Crystal	System	Method	Enthalpy of solution of Nb substituting for Y [eV]	Y-site substitutional solution enthalpy of Nb at solute saturation [eV]	Volume change per Nb atom substituting for Y [Å³]	Eb(Nb_Y–vacancy) [eV]
B2 YRh	single niobium impurity atom	r2SCAN	0.28	0.75	-6.5	-0.04